DFT results

[r²SCAN] monoclinic HfO2 in P21/c, Re on Hf's site, net spin 3 μB at charge -2 and 2 μB at charge -3, in a metastable form at charge -3 (remark: one charge is never the lowest (negative U); the spin is unsure; one charge would lose its carrier to a band; the host also self-traps holes; such energies were too low in their lab check): photon energy of vertical emission on hole capture at charge -3, if radiative = 3.73 eV